First-principles data

tetragonal LaPd$_3$Si(211) surface (P4/nmm) | r2SCAN meta-GGA | work function 3.7 eV
trigonal O$_6$RhTc$_2$(10-10) surface (P-31m) | r2SCAN meta-GGA | work function 5.5 eV
orthorhombic Al$_2$Hf(311) surface (Cmmm) | r2SCAN meta-GGA | work function 4.4 eV
orthorhombic GeSiTi(130) surface (Cmcm) | r2SCAN meta-GGA | work function 4.3 eV
tetragonal PdPt$_2$Ti(221) surface (P4/mmm) | r2SCAN meta-GGA | work function 4.7 eV
tetragonal Ag$_2$Lu$_5$Sb(310) surface (I4/mcm) | r2SCAN+rVV10 | work function 3.5 eV
hexagonal Ge$_3$LaTi(10-10) surface (P6$_3$/mmc) | r2SCAN meta-GGA | work function 4.1 eV
trigonal CuTe(0001) surface (P-3m1) | r2SCAN+D4 | work function 5.1 eV
hexagonal Rh$_2$Y(11-20) surface (P6$_3$/mmc) | r2SCAN meta-GGA | work function 3.9 eV
A15 Mo3Sn (Pm-3n), (310) surface | r2SCAN meta-GGA | work function 4.3 eV
Zr2PbN (P63/mmc), (10-10) surface | r2SCAN meta-GGA | work function 3.3 eV
tetragonal Co$_5$Fe$_4$(211) surface (I4/mmm) | r2SCAN meta-GGA | work function 4.4 eV
tetragonal Fe$_8$Ga(101) surface (I4/mmm) | r2SCAN meta-GGA | work function 4.0 eV
monoclinic CdNb$_3$(001) surface (C2/m) | r2SCAN meta-GGA | work function 4.6 eV
SrIr2As2 (I4/mmm), (105) surface | r2SCAN meta-GGA | work function 3.3 eV
rhombohedral Hf$_2$LaN$_4$Sr(0001) surface (R-3m) | r2SCAN meta-GGA | work function 3.0 eV
NaHfTaV2Ge2O (P4/nmm), (001) surface | r2SCAN meta-GGA | work function 1.6 eV
Pb4LaTe5 (I4/mmm), (110) surface | r2SCAN meta-GGA | work function 3.1 eV
orthorhombic CsGe$_2$PdRb(100) surface (Pmma) | r2SCAN+rVV10 | work function 2.2 eV
orthorhombic LaMn$_2$Ni$_3$(201) surface (Cmmm) | r2SCAN meta-GGA | work function 3.6 eV
Ru4Ta3O14 (P42/mnm), (001) surface | r2SCAN meta-GGA | work function 5.1 eV
Ni8GeSi7 (P-1), (010) surface, no spin | r2SCAN meta-GGA | work function 4.8 eV
hexagonal Al$_3$Ho(20-21) surface (P6$_3$/mmc) | r2SCAN meta-GGA | work function 4.1 eV
cubic Cu$_3$Li(221) surface (Pm-3m) | r2SCAN meta-GGA | work function 3.9 eV